DFT-PBE predicts that a 2D form of InSbTe3 (+0.75% biaxial strain in its plane) (remark: doubtful) has an ionization potential of 4.91 eV.

SCAN gives HfZr4O10 (#139) (-0.75% biaxial strain in the (001) plane) a mean electron mass of 0.82 electron masses.